DFT results

polar orthorhombic (Pca21) HfO2 with Ce on 18.8% of the cation sites, stress-free, one quasi-random Hf26Ce6O64 cell, single domain, axis 1 the long one and 3 along the polarization as counted from fluorite
functional: r²SCAN
remark: not checked against measurements
piezoelectric constant e33: -1.35 C/m²
piezoelectric constant e31: -1.58 C/m²
piezoelectric constant e32: -1.35 C/m²
piezoelectric constant e15: -0.18 C/m²
piezoelectric constant e24: 0.64 C/m²

wurtzite GaN with 6.25% Mg and 2.08% Mo on the cation sublattice, no applied stress, one SQS realization with cell contents Ga44Mg3MoN48, uniformly poled (one domain)
functional: DFT-LDA
remark: not checked against measurements
piezoelectric constant e33: 0.91 C/m²
piezoelectric constant e31: -0.48 C/m²
piezoelectric constant e15: -0.31 C/m²
piezoelectric constant e31,f of a clamped film: -0.73 C/m²

wurtzite GaN with Be on 18.8% of the cation sites and compensating vacancies on 6.25% of the N sites, stress-free, one quasi-random Ga39Be9N45 cell, single domain
functional: HSE
remark: not checked against measurements
piezoelectric constant e33: 0.76 C/m²
piezoelectric constant e31: -0.43 C/m²
piezoelectric constant e15: -0.24 C/m²
piezoelectric constant e31,f of a clamped film: -0.63 C/m²

wz-GaN with a cation-site In concentration of 8.33%, (0001) film, +1% epitaxial strain, one Ga44In4N48 SQS supercell, single-domain state
functional: DFT-LDA
remark: not checked against measurements
piezoelectric constant e33: 0.97 C/m²
piezoelectric constant e31: -0.39 C/m²
piezoelectric constant e15: -0.28 C/m²
piezoelectric constant e31,f of a clamped film: -0.64 C/m²

Hf0.5Zr0.5O2:(Lu,Nb) in the polar Pca2₁ phase, on 12.5% and 12.5% of cation sites respectively, stress-free, one Hf12Zr12Lu4Nb4O64 SQS, monodomain, 1 = long axis, 3 = polarization direction with fluorite as the nonpolar reference
functional: DFT-LDA
remark: not checked against measurements
piezoelectric constant e33: -1.63 C/m²
piezoelectric constant e31: -1.48 C/m²
piezoelectric constant e32: -1.57 C/m²
piezoelectric constant e15: -0.22 C/m²
piezoelectric constant e24: 0.79 C/m²

wurtzite AlN with 8.33% Mg and 8.33% Si on the cation sublattice, (0001) film, -1% epitaxial strain, one Al40Mg4Si4N48 SQS supercell, single-domain state
functional: r²SCAN
remark: not checked against measurements
piezoelectric constant e33: 1.26 C/m²
piezoelectric constant e31: -0.63 C/m²
piezoelectric constant e15: -0.37 C/m²
piezoelectric constant e31,f of a clamped film: -0.97 C/m²

wurtzite GaN with Zn on 6.25% of the cation sites and W on 2.08% of the cation sites, stress-free, one quasi-random Ga44Zn3WN48 cell, single domain
functional: r²SCAN
remark: not checked against measurements
piezoelectric constant e33: 0.70 C/m²
piezoelectric constant e31: -0.41 C/m²
piezoelectric constant e15: -0.26 C/m²
piezoelectric constant e31,f of a clamped film: -0.59 C/m²

Er-doped polar orthorhombic HfO2 (Pca2₁) with Er on 6.25% of cation sites and charge-compensating vacancies on 1.56% of O sites, (001) film with εxx = εyy = 0% in the film plane, one quasirandom Hf30Er2O63 supercell, monodomain, index 1 for the long axis, index 3 for the polarization direction relative to fluorite
functional: GGA-PBEsol
remark: not checked against measurements
piezoelectric constant e33: -1.24 C/m²
piezoelectric constant e31: -1.30 C/m²
piezoelectric constant e32: -1.32 C/m²
piezoelectric constant e15: -0.19 C/m²
piezoelectric constant e24: 0.65 C/m²

wurtzite Al0.75Sc0.25N in which Si replaces 2.08% of the cations and C replaces 2.08% of the anions, no applied stress, one SQS realization with cell contents Al35Sc12SiCN47, uniformly poled (one domain)
functional: DFT-LDA
remark: not checked against measurements
piezoelectric constant e33: 2.57 C/m²
piezoelectric constant e31: -0.80 C/m²
piezoelectric constant e15: -0.29 C/m²
piezoelectric constant e31,f of a clamped film: -2.34 C/m²

Hf0.5Zr0.5O2:Te (Pca2₁, Te on 6.25% of cation sites), stress-free, one Hf15Zr15Te2O64 SQS, monodomain, 1 = long axis, 3 = polarization direction with fluorite as the nonpolar reference
functional: r2SCAN+rVV10
remark: not checked against measurements
piezoelectric constant e33: -1.11 C/m²
piezoelectric constant e31: -1.59 C/m²
piezoelectric constant e32: -1.32 C/m²
piezoelectric constant e15: -0.27 C/m²
piezoelectric constant e24: 0.67 C/m²

wz-AlN with a cation-site In concentration of 16.7%, no applied stress, one SQS realization with cell contents Al40In8N48, uniformly poled (one domain)
functional: GGA-PBEsol
remark: not checked against measurements
piezoelectric constant e33: 1.40 C/m²
piezoelectric constant e31: -0.62 C/m²
piezoelectric constant e15: -0.38 C/m²
piezoelectric constant e31,f of a clamped film: -1.05 C/m²

w-AlN with 6.25% Zr and 2.08% compensating vacancies on the cation sublattice, (0001) film, +2% epitaxial strain, one Al44Zr3N48 SQS supercell, single-domain state
functional: GGA-PBEsol
remark: not checked against measurements
piezoelectric constant e33: 2.63 C/m²
piezoelectric constant e31: -0.55 C/m²
piezoelectric constant e15: -0.17 C/m²
piezoelectric constant e31,f of a clamped film: -1.77 C/m²

wurtzite ZnO with Li on 25% of the cation sites and In on 25% of the cation sites, stress-free, one quasi-random Zn24Li12In12O48 cell, single domain
functional: r²SCAN
remark: not checked against measurements
piezoelectric constant e33: 1.84 C/m²
piezoelectric constant e31: -0.65 C/m²
piezoelectric constant e15: -0.51 C/m²
piezoelectric constant e31,f of a clamped film: -2.03 C/m²

HfO2:Zr (Pca2₁, Zr on 25% of cation sites), stress-free, one Hf24Zr8O64 SQS, monodomain, 1 = long axis, 3 = polarization direction with fluorite as the nonpolar reference
functional: HSE
remark: not checked against measurements
piezoelectric constant e33: -1.32 C/m²
piezoelectric constant e31: -1.87 C/m²
piezoelectric constant e32: -1.49 C/m²
piezoelectric constant e15: -0.31 C/m²
piezoelectric constant e24: 0.57 C/m²

polar orthorhombic Hf0.5Zr0.5O2 with both Si substitution (3.12% of cation sites) and uncompensated O-site vacancies (3.12% of O sites), stress-free, one Zr16Hf15SiO62 SQS, monodomain, 1 = long axis, 3 = polarization direction with fluorite as the nonpolar reference
functional: DFT-LDA
remark: not checked against measurements
piezoelectric constant e33: -1.39 C/m²
piezoelectric constant e31: -1.17 C/m²
piezoelectric constant e32: -1.57 C/m²
piezoelectric constant e15: -0.09 C/m²
piezoelectric constant e24: 0.67 C/m²

Ga-doped polar orthorhombic Hf0.75Zr0.25O2 (Pca2₁) with Ga on 6.25% of cation sites and charge-compensating vacancies on 1.56% of O sites, stress-free, one Hf23Zr7Ga2O63 SQS, monodomain, 1 = long axis, 3 = polarization direction with fluorite as the nonpolar reference
functional: HSE
remark: not checked against measurements
piezoelectric constant e33: -1.21 C/m²
piezoelectric constant e31: -2.06 C/m²
piezoelectric constant e32: -1.51 C/m²
piezoelectric constant e15: -0.38 C/m²
piezoelectric constant e24: 0.70 C/m²